Simulation summary

formula  space group  system  theory  result
Ag2CdSiSe3S  Cm  scandium at the silicon position (Sc_{Si})  the study of a defect (r²SCAN+rVV10, against HSE06's band edges)  defect formation energy E_f (EF at midgap, most favorable chemical potentials) 1.16 eV; ΔHf of the defect at EF = E_VBM + Eg/2 on its energetically preferred site, in its most favorable growth limit 1.16 eV
CaMgTi2O6  R3  interstitial silver (Ag_{i})  the study of a defect (r²SCAN, against HSE06's band edges)  defect formation energy E_f (EF at midgap, most favorable chemical potentials) 3.81 eV; energy to form the interstitial from its elemental reservoir at a mid-gap Fermi level 3.81 eV
ordered Mg0.75Cd0.25S  P-43m  molybdenum at the magnesium position (Mo_{Mg})  the study of a defect (r²SCAN, against HSE06's band edges)  defect formation energy E_f (EF at midgap, most favorable chemical potentials) 2.14 eV
orthorhombic calcium metagermanate perovskite  -  interstitial zinc (Zn_{i})  the study of a defect (r²SCAN, against HSE06's band edges, with one trapped carrier's self-interaction removed)  defect formation energy E_f (EF at midgap, most favorable chemical potentials) 3.34 eV; energy to form the interstitial from its elemental reservoir at a mid-gap Fermi level 2.85 eV